Q: What does r²SCAN on HSE06 geometries give for substitutional Be on the Hf site in monoclinic HfO2 (charge -1, spin 1/2, about C1 symmetry, nucleus: Hf with 7 O at 2.03 to 2.20 Å, 2.19 Å from the atom with the most spin) (remark: this charge is never the stable one)?
A: The site spin magnetisation (Voronoi-cell integration) is -0.012 electrons.

Task: estimate the DD-PBE0 on HSE06 geometries result for the Bi–Au complex (Bi_Si–Au_Si) in Si (charge +1, spin 3/2, about C3v symmetry, nucleus: Si with 4 Si at 2.34 to 2.36 Å, 6.4 Å from the atom with the most spin, mean of 3 alike) (remark: the ground state is unsure).
Answer: site spin magnetisation (Voronoi-cell integration) 0.028 electrons

Q: What does r²SCAN on HSE06 geometries give for substitutional Au on the Si site in beta-CSi (3C polytype, charge +1, spin 1, about C1 symmetry, nucleus: Si with 4 C at 1.87 to 1.88 Å, 1.87 Å from the atom with the most spin) (remark: the ground state is unsure)?
A: The site spin magnetisation (Voronoi-cell integration) is 0.007 electrons.